{"formula": "ordered La3AsSe1.5S0.5", "sg": "C2", "xc": "DFT-r2SCAN", "As-site bond length averaged over the 6 nearest neighbours [angstrom]": 3.032}